Calculated properties

According to r²SCAN, Al2 Ba1 Mg1 Zn2 (space group P-3m1, No. 164) has a C<sub>11</sub> of 106 GPa, a C<sub>12</sub> of 35.1 GPa, a C<sub>13</sub> of 23.1 GPa, a C<sub>33</sub> of 84.2 GPa, a C<sub>44</sub> of 20.7 GPa and a C<sub>14</sub> of -4.9 GPa.